We ran r2SCAN on tetragonal Ca-Sc-Ru compound CaSc₂Ru (P4/mmm) and found that its hyperbolic window width is 0.00 eV and its mean imaginary part of the interband dielectric function from 800 to 2500 nm is 20. We ran r2SCAN on rhombohedral Ca-Pd-Al-Sn compound CaPd₄AlSn₂ (R3̄m) and found that its hyperbolic window width is 0.00 eV and its mean imaginary part of the interband dielectric function from 800 to 2500 nm is 18. When hexagonal La-Mg-Pt-Au compound La₃Mg₃Pt₂Au (P6̄2m) is calculated with r2SCAN, the hyperbolic window width is 0.00 eV and the mean imaginary part of the interband dielectric function from 800 to 2500 nm is 37. When monoclinic La-Ir-Ga compound La₈IrGa₂ (C2/m) is calculated with r2SCAN, the hyperbolic window width is 0.00 eV and the mean imaginary part of the interband dielectric function from 800 to 2500 nm is 48. When tetragonal Sr-Mg-Rh-Zn compound Sr₂MgRh₃Zn₄ (P4̄m2) is calculated with r2SCAN, the hyperbolic window width is 0.00 eV and the mean imaginary part of the interband dielectric function from 800 to 2500 nm is 43. When trigonal Ag-Zn-Al compound AgZnAl (P3m1) is calculated with r2SCAN, the hyperbolic window width is 0.00 eV and the mean imaginary part of the interband dielectric function from 800 to 2500 nm is 88. We ran r2SCAN on Ti5P3 (P63/mcm) and found that its hyperbolic window width is 0.00 eV and its mean imaginary part of the interband dielectric function from 800 to 2500 nm is 43. We ran r2SCAN on hexagonal magnesium tantalum boride MgTaB₄ (P6/mmm) and found that its hyperbolic window width is 0.00 eV and its mean imaginary part of the interband dielectric function from 800 to 2500 nm is 6.4. We ran r2SCAN on tetragonal Mn-Rh-Ga compound MnRhGa₂ (P4/mmm) and found that its hyperbolic window width is 0.00 eV and its mean imaginary part of the interband dielectric function from 800 to 2500 nm is 21. When tetragonal barium gold indium germanide Ba₂Au₃In₄Ge (P4̄m2) is calculated with r2SCAN, the hyperbolic window width is 0.00 eV and the mean imaginary part of the interband dielectric function from 800 to 2500 nm is 45. We ran r2SCAN on orthorhombic Sc-Au-Al compound Sc₆AuAl₅ (Cmmm) and found that its hyperbolic window width is 0.00 eV and its mean imaginary part of the interband dielectric function from 800 to 2500 nm is 28. When BaIrAsF (P4/nmm) is calculated with r2SCAN, the hyperbolic window width is 0.49 eV and the mean imaginary part of the interband dielectric function from 800 to 2500 nm is 4.2. When tetragonal strontium palladium gold arsenide Sr₂Pd₃AuAs₄ (P4̄m2) is calculated with r2SCAN, the hyperbolic window width is 0.00 eV and the mean imaginary part of the interband dielectric function from 800 to 2500 nm is 38. When tetragonal La-Y-Au compound LaYAu₂ (P4/mmm) is calculated with r2SCAN, the hyperbolic window width is 0.00 eV and the mean imaginary part of the interband dielectric function from 800 to 2500 nm is 35. We ran r2SCAN on rhombohedral Ca-Mg-In compound Ca₂Mg₁₅In₂ (R3̄m) and found that its hyperbolic window width is 0.00 eV and its mean imaginary part of the interband dielectric function from 800 to 2500 nm is 70. When tetragonal Pd-Ag-Zn compound PdAg₂Zn₅ (I4/mmm) is calculated with r2SCAN, the hyperbolic window width is 0.00 eV and the mean imaginary part of the interband dielectric function from 800 to 2500 nm is 22. We ran r2SCAN+rVV10 on orthorhombic Sr-Zn-Al compound Sr₃ZnAl (Cmcm) and found that its hyperbolic window width is 0.00 eV and its mean imaginary part of the interband dielectric function from 800 to 2500 nm is 33. We ran r2SCAN on rhombohedral calcium zirconium tantalum nitride Ca₄ZrTa₃N₈ (R3̄m) and found that its hyperbolic window width is 0.22 eV and its mean imaginary part of the interband dielectric function from 800 to 2500 nm is 2.1. We ran r2SCAN on orthorhombic Hf-Zn-Ga compound Hf₄ZnGa₃ (Pmm2) and found that its hyperbolic window width is 0.00 eV and its mean imaginary part of the interband dielectric function from 800 to 2500 nm is 25. We ran r2SCAN on tetragonal Mg-Ag-In compound Mg₉AgIn₂ (P4/mmm) and found that its hyperbolic window width is 0.00 eV and its mean imaginary part of the interband dielectric function from 800 to 2500 nm is 57. When tetragonal barium palladium copper germanide Ba₂PdCu₃Ge₄ (P4̄m2) is calculated with r2SCAN, the hyperbolic window width is 0.00 eV and the mean imaginary part of the interband dielectric function from 800 to 2500 nm is 31. We ran r2SCAN on tetragonal Sc-Ti-Cu-Zn compound ScTiCu₄Zn₂ (P4/mmm) and found that its hyperbolic window width is 0.00 eV and its mean imaginary part of the interband dielectric function from 800 to 2500 nm is 35. When orthorhombic Y-Rh-Pt compound Y₂RhPt (Pmc2₁) is calculated with r2SCAN, the hyperbolic window width is 0.00 eV and the mean imaginary part of the interband dielectric function from 800 to 2500 nm is 34. We ran r2SCAN on orthorhombic strontium rhodium silicide SrRh₂Si₂ (Fddd) and found that its hyperbolic window width is 0.00 eV and its mean imaginary part of the interband dielectric function from 800 to 2500 nm is 29. We ran r2SCAN+rVV10 on Ba2Cu2Ga (R-3m) and found that its hyperbolic window width is 0.00 eV and its mean imaginary part of the interband dielectric function from 800 to 2500 nm is 23. We ran r2SCAN on rhombohedral La-Mg-Zn compound La₄MgZn₂ (R3̄m) and found that its hyperbolic window width is 0.00 eV and its mean imaginary part of the interband dielectric function from 800 to 2500 nm is 38. When tetragonal Ca-Pt-Cu-Al compound Ca₂PtCu₃Al₄ (P4̄m2) is calculated with r2SCAN, the hyperbolic window width is 0.00 eV and the mean imaginary part of the interband dielectric function from 800 to 2500 nm is 47. When orthorhombic gold antimonide Au₃Sb₂ (Ibam) is calculated with r2SCAN, the hyperbolic window width is 0.00 eV and the mean imaginary part of the interband dielectric function from 800 to 2500 nm is 47. When orthorhombic La-Au-Zn compound LaAu₂Zn (Cmcm) is calculated with r2SCAN, the hyperbolic window width is 0.00 eV and the mean imaginary part of the interband dielectric function from 800 to 2500 nm is 45. When tetragonal Ni₅Zn₂GeB₂ (P4/mbm) is calculated with r2SCAN, the hyperbolic window width is 0.00 eV and the mean imaginary part of the interband dielectric function from 800 to 2500 nm is 41. We ran r2SCAN on orthorhombic Sc-Hf-Zr compound ScHf₂Zr₇ (Immm) and found that its hyperbolic window width is 0.00 eV and its mean imaginary part of the interband dielectric function from 800 to 2500 nm is 44. When Mg3NbPd12 (P4/mmm) is calculated with r2SCAN, the hyperbolic window width is 0.00 eV and the mean imaginary part of the interband dielectric function from 800 to 2500 nm is 46.